Calculated properties

We ran DFT-PBE on hexagonal CuSrP [P63/mmc, No. 194] (remark: doubtful) and found that its near-Fermi-level density of states (DOS, window half-width ≈ 0.2 eV) is 0.087 states/eV per atom.
When Zn3Sb2 [P42/nmc] is calculated with SevenNet-0 (machine-learned potential), the volume is 26.2 Å³ per atom.